First-principles data

| Crystal | Symmetry | Case | Method | Remark | Isotropic ¹¹⁹Sn hyperfine coupling constant A_iso [MHz] | Anisotropic part (A∥ − a)/2 of the ¹¹⁹Sn hyperfine interaction [MHz] |
|---|---|---|---|---|---|---|
| rutile SnO2 | P42/mnm | Y on Sn's site, charge +1, spin 1, about C2v symmetry, nucleus: Sn with 6 O at 2.04 to 2.09 Å, 3.66 Å from the atom with the most spin, mean of 4 alike | PBEsol on HSE06 geometries | not a gapped ground state in this method; the isotropic part lacks core polarization | 18.4 | -0.50 |
| InP | - | Sn at the In position next to a missing P atom (SnIn–VP), charge +1, spin 1/2, about Cs symmetry, nucleus: Sn with 3 P at 2.61 Å, part of the defect, 3.85 Å from the atom with the most spin | HSE06 | this charge is never the stable one; the isotropic part lacks core polarization | -5066 | -46.0 |
| wurtzite GaN | P63mc | Mn on Ga's site next to Sn on Ga's site, charge +1, spin 2, about C1 symmetry, nucleus: Sn with 4 N at 2.02 to 2.05 Å, part of the defect, 3.27 Å from the atom with the most spin | DD-PBE0 on HSE06 geometries | the isotropic part lacks core polarization | -36.5 | -1.76 |
| baddeleyite-type HfO2 | - | Sn at the Hf position next to Cu at an interstitial site (Sn_Hf–Cu_i), charge +2, spin 1/2, about C1 symmetry, nucleus: Sn with 7 O at 2.03 to 2.37 Å and 1 Cu at 2.53 Å, part of the defect, 2.53 Å from the atom with the most spin | HSE06 | the isotropic part lacks core polarization | 28.8 | -1.21 |